{"formula": "Cd4Zn3S5Te2", "sg": "R3m, No. 160", "case": "pressurized to 3 GPa", "xc": "r2SCAN meta-GGA", "lowest q = 0 optical phonon frequency ν_opt (minus sign if imaginary) [cm^-1]": 11.55}
{"formula": "Zr5Mo", "sg": "C2/m, No. 12", "case": "+2.4% biaxial strain parallel to (001)", "xc": "r2SCAN+D3(BJ)-ATM", "density of electronic states g(E) within roughly 0.2 eV on either side of the Fermi level [states/eV per atom]": 1.269, "E_strain [meV/atom]": 12.89, "average of the two in-plane principal stresses (tension taken as positive) [GPa]": 3.818}
{"formula": "LiN3 (lithium azide)", "sg": "I4/mcm, No. 140", "xc": "DFT-LDA", "orientationally averaged electronic relative permittivity εr,∞": 3.377, "polarization-averaged long-wavelength refractive index": 1.838, "optical birefringence (extraordinary minus ordinary)": -0.402, "lowest q = 0 optical phonon frequency ν_opt (minus sign if imaginary) [cm^-1]": -84.14}
{"formula": "NbRuO4", "sg": "Cmmm", "xc": "mBEEF", "remark": "doubtful: the cells may be in different spin or electronic states, so their differences needn't come from the stated change", "density of electronic states g(E) within roughly 0.2 eV on either side of the Fermi level [states/eV per atom]": 0.605}